## polar Pca2₁ HfO₂ containing Ba on 3.12% of cation sites together with compensating O-site vacancies on 1.56% of O sites, (001) film at 0% biaxial strain, one quasi-random Hf31BaO63 cell
r²SCAN+rVV10 results
average Bader charge per Ba atom: 1.52 e
average Bader charge per Hf atom: 2.73 e
average Bader charge per O atom: -1.36 e